DFT results

When a neutral gallium antisite on the aluminum site in Al1 Ga1 S2 Se1 in Cm, #8 (30-atom host supercell, chemical potentials taken from the elemental phases) is calculated with hybrid DFT (HSE06) (remark: doubtful: it includes the strain energy of another functional's geometry), the formation energy E_f is 0.93 eV.
When a neutral native tellurium interstitial in Cd7 Se5 Te3 Zn1 in Pm, #6 (32-atom host supercell, chemical potentials taken from the elemental phases) is calculated with DFT (LDA) (remark: doubtful: it includes the strain energy of another functional's geometry), the formation energy E_f is 1.59 eV.
When a neutral N vacancy (site 5 of 5) in GaAl4N5 in Cm (50-atom cell, from the pure elements) is calculated with SevenNet-l3i5 (machine-learned potential), the formation energy E_f is 5.97 eV.
When a neutral chromium monovacancy in Al2 Cr1 in Cmcm, #63 (48-atom host supercell, Cr-rich regime) is calculated with BEEF-vdW (remark: doubtful: it includes the strain energy of another functional's geometry), the formation energy E_f is 1.16 eV.
When a neutral tin monovacancy (next to 6 Se) in S1 Se3 Sn1 Ti1 in P3m1, #156 (36-atom host supercell, chemical potentials taken from the elemental phases) is calculated with r2SCAN+rVV10 (remark: doubtful: it includes the strain energy of another functional's geometry), the formation energy E_f is 4.54 eV.
We ran DFT (LDA) on a neutral sulfur monovacancy (site 3 of 6) in Nb1 S6 Te2 W3 in Cm, #8 (24-atom host supercell, chemical potentials taken from the elemental phases) (remark: doubtful: it includes the strain energy of another functional's geometry) and found that its formation energy E_f is 3.60 eV.
When a neutral silicon monovacancy in Ge1 Si1 Sr1 Zn2 in I4mm, #107 (25-atom host supercell, chemical potentials taken from the elemental phases) is calculated with hybrid DFT (HSE06) (remark: doubtful: it includes the strain energy of another functional's geometry), the formation energy E_f is 0.87 eV.
We ran PET-OMat-S (machine-learned potential) on a neutral Al vacancy (site 3 of 5) in Ga3Al5P4As4 in R3m (48-atom cell, from the pure elements) and found that its formation energy E_f is 4.79 eV.
When a neutral magnesium monovacancy (next to 2 Cu and 10 Mg) in Al1 Cu1 Mg14 in P-6m2, #187 (48-atom host supercell, chemical potentials taken from the elemental phases) is calculated with DFT (LDA) (remark: doubtful: it includes the strain energy of another functional's geometry), the formation energy E_f is 0.70 eV.
We ran PET-OMat-S (machine-learned potential) on a neutral copper monovacancy in Cs2 Cu3 F12 Sn1 in R-3m, #166 (36-atom host supercell, chemical potentials taken from the elemental phases) (remark: not the ground state) and found that its formation energy E_f is 3.13 eV.
When a neutral silver monovacancy in Ag1 Pt5 in P4/mmm, #123 (24-atom host supercell, Pt-rich regime) is calculated with DFT (r2SCAN) (remark: doubtful), the formation energy E_f is 1.35 eV.
When a neutral strontium monovacancy (site 3 of 7) in Ba1 Sr15 in P4/mmm, #123 (32-atom host supercell, Sr-rich regime) is calculated with optB88-vdW (remark: doubtful: it includes the strain energy of another functional's geometry), the formation energy E_f is 1.11 eV.
When a neutral oxygen monovacancy (site 4 of 5) in Bi1 O5 Sr1 V1 in P-1, #2 (32-atom host supercell, chemical potentials taken from the elemental phases) is calculated with DFT (PBEsol), the formation energy E_f is 4.58 eV.
When a neutral Mg vacancy in MgB2C2 in Pnnm (60-atom cell, from the pure elements) is calculated with DFT (r2SCAN), the formation energy E_f is 2.89 eV.
When a neutral arsenic antisite on the indium site (site 3 of 6) in As6 Ga1 In6 N1 in P1, #1 (42-atom host supercell, chemical potentials taken from the elemental phases) is calculated with DFT (r2SCAN) (remark: doubtful: it includes the strain energy of another functional's geometry), the formation energy E_f is 1.93 eV.
We ran DFT (LDA) on a neutral carbon monovacancy (next to 6 Mo) in Al2 C2 Mo3 Nb1 in P3m1, #156 (32-atom host supercell, chemical potentials taken from the elemental phases) (remark: doubtful: it includes the strain energy of another functional's geometry) and found that its formation energy E_f is 0.65 eV.